Simulation summary

a-In–Ga–Zn–O with cation ratio In:Ga:Zn = 1:3:6, O atom (bonded to 4 Zn; 2.71 Å from the defect) at an O vacancy holding two H (charge +2; as one H on metal and a hydroxyl; the missing O was bonded to 3 In and 1 Zn; nearest metals In at 2.2 Å, In at 2.4 Å, Zn at 2.5 Å, In at 3.1 Å and In at 3.2 Å)
functional: r2SCAN
remark: not checked against measurements; a learned potential made the glass; without the cell's charged background, about 0.2 eV higher per unit of positive charge; with the core hole its sign may differ
initial-state O 1s core-level shift (CLS) from the mean O binding energy in the defect-free film: 0.28 eV
O 1s binding energy shift without final-state effects, relative to the same atom in the absence of the defect: 0.57 eV

C at an interstitial site near the interface of nitrided SiO₂ on 4H-SiC(112̄0), 2.3 Å into the 4H-SiC from interface 2, bonded to 1 C + 1 N + 1 Si at charge +2, bonded to 4 Si at charge -1
functional: HSE06
remark: one site in one model; shallow levels aren't counted; the defect moves or rebonds away from this site; its depth differs with its charge
stable charge state at the VBM of 4H-SiC: 1 e
thermodynamically stable charge state with the Fermi level at the 4H-SiC CBM: -1 e